* monoclinic hafnium oxide, Sc_Hf–H_i complex, charge -1, spin 1/2, about C1 symmetry, nucleus: O with 1 H at 0.99 Å, 1 Sc at 2.12 Å and 2 Hf at 2.19 to 2.21 Å, 2.19 Å from the atom with the most spin: PBEsol on HSE06 geometries (remark: this charge is never the stable one) isotropic ¹⁷O hyperfine coupling a -29.4 MHz, axial ¹⁷O hyperfine coupling b (A∥ = a + 2b) -7.61 MHz, quadrupole coupling eQVzz/h of ¹⁷O -5.69 MHz, net spin on the atom (in its Voronoi cell) 0.044 electrons
* fluorinated monoclinic ZrO2(-111) surface at a F coverage of 18.0 nm⁻², reaction Zr(CH3COO)* + 3 F* → Zr vacancy + ZrF3(CH3COO)(g) at a top Zr atom (originally bonded to 6 F; already out on the surface, 6.4 Å from its lattice site), rebuilt surface structure, A_cell = 1.33 nm²: HSE06-D3(BJ)//r2SCAN+rVV10 (remark: not checked against measurements; the surface has many rebuilt forms, and lower ones may exist; the surface is metastable, as it has a lower form) desorption energy of the etch product 3.16 eV
* the reaction H2O* + O* → 2 OH* on Al/Co-terminated CoAl(110) precovered with 13.2 O per nm², 0.91 nm² cell: optB88-vdW//rev-vdW-DF2 (remark: not checked against measurements; the surface itself rearranges; the layer rearranges into a higher form than its reference, and a lower one may exist; an adsorbed state may be short-lived; may include a further rebuilding of the surface) reaction energy (each species adsorbed separately) -2.37 eV
* otherwise H-covered Si(110), reaction Ga(CH3)2* + H* → GaCH3* + CH4(g) (elimination from an adsorbed fragment; the group's CH3 leaves with the other site's H, and its Ga atom bonds to that site) at two bonded surface atoms (Si-Ga(CH3)2 and Si-H), 1.25 nm² cell: rev-vdW-DF2//r2SCAN+rVV10 (remark: not checked against measurements) activation barrier 1.93 eV, reverse barrier (from the adsorbed products) 1.15 eV
* hexagonal lanthanum oxide, F_O–Zr_La complex, charge 0, on the O site with 6 La at 2.73 Å, atom: O with 1 Zr at 2.13 Å and 4 La at 2.72 to 2.77 Å, 2.1 Å from the defect: PBEsol ΔSCF on r2SCAN geometries (remark: such values missed their lab check) core-level O 1s binding-energy shift (relative to the same site in the perfect crystal) 0.45 eV, core-level O 1s binding-energy shift (relative to the mean over O's sites in the perfect crystal) 0.19 eV
* beta-silicon nitride, Hf_Si–Mg_Si complex, M_tot = 1 μ_B at q = -1, M_tot = 0 μ_B at q = -2: HSE06 hybrid DFT (remark: such energies were too low in their lab check) vertical emission energy if radiative (electron capture at charge -1) 3.37 eV, vertical photoionization energy (electron release from charge -2) 4.98 eV, vertical emission energy if radiative (hole capture at charge -2) 0.78 eV, vertical photoionization energy (hole release from charge -1) 2.40 eV
* isolated Ti atom on a WSe2 monolayer under 1.5% in-plane biaxial tensile strain: DFT (PBEsol) (remark: the same calculation in r2SCAN+rVV10 missed its lab check on barriers; a closer site of lower spin may have been missed) hopping diffusion barrier in the easiest direction 0.618 eV
* Ru(0001), with a quarter layer of O in hcp hollows (2×2), C atom (bonded to 3 H and C; one of 2 alike) of intact adsorbed SiH3(NEt2), coverage 0.99 per nm²: r2SCAN ΔSCF on r2SCAN+rVV10 geometries (remark: not checked against measurements; at best metastable, as a reacted form is lower) initial-state part of the C 1s shift (relative to C bonded to 3 H and C in gaseous SiH3(NEt2), after adding the adsorbate-free surface's work function) 0.65 eV